Simulation summary

Formula  Symmetry  Case  Theory  Remark  Result
CdAs2  #98  P atom occupying an As lattice site, in the growth environment that most promotes this defect  r²SCAN+rVV10 with HSE06 band edges  -  formation energy with Fermi level in mid gap 0.10 eV
InAl2Sb3  Cc  Sb vacancy, site 4a at 0.13 0.09 0.39  r²SCAN+rVV10 with HSE06 band edges  -  transition level above valence band (-2/-3) 1.26 eV; transition level below conduction band (-2/-3) 0.35 eV
NbAs  #109  dilute Ga dopant  r2SCAN meta-GGA  it replaces As  heat of solution at saturation 1.33 eV; change of volume 1.2 Å³ per solute atom
ZnMgO2  #166  H at an interstitial site, in the growth environment that most promotes this defect  r²SCAN with HSE06 band edges  further charges may be stable  formation energy with Fermi level at valence band top (charge +1) -0.87 eV; formation energy with Fermi level at valence band top (charge -1) 7.64 eV
Bi2Sc2Ba2S  #139  (101) surface, top layer Ba, then ScS  r²SCAN+rVV10  -  work function 2.70 eV
YF3  P-3c1  Hf on Y's site, in the growth that favours it most  r²SCAN with HSE06 band edges  further charges may be stable  formation energy with Fermi level at valence band top (charge +1) -6.16 eV; formation energy with Fermi level at valence band top (charge 0) 1.97 eV; formation energy with Fermi level at valence band top (charge -1) 10.59 eV; formation energy with Fermi level at valence band top (charge -2) 19.13 eV; formation energy with Fermi level at valence band top (charge -3) 28.03 eV
SnAl4Se7  #7  Al antisite on the Sn site  r²SCAN+rVV10 with HSE06 band edges  -  unpaired electrons (charge +1) 0.00; unpaired electrons (charge 0) 1; unpaired electrons (charge -1) 0.00
LaKTe2  #166  Mg atom occupying a La lattice site  HSE06 hybrid DFT  -  transition level above valence band (+1/-1) 0.52 eV; transition level below conduction band (+1/-1) 1.68 eV
GeSe1.938O0.062  I-42d  random alloy  r²SCAN+rVV10  -  mixing energy 11.5 meV/atom; interaction parameter 0.572 eV per shared site; density 4.69 g/cm³; volume above Vegard's law 0.7 %
rock-salt MgS  Fm-3m  Mg migration by the vacancy mechanism, charge: 2, path: the easiest  HSE06 on a learned potential's paths  -  migration barrier 1.13 eV
PtSrGe  #198  dilute Sb dopant  r2SCAN meta-GGA  it replaces Ge  heat of solution at saturation 0.26 eV; change of volume 10.0 Å³ per solute atom
PtK2Br4  #123  (100) surface, top layer a half layer of K, then 2 Br, from the bulk band edges  r²SCAN+rVV10  -  ionization potential 4.53 eV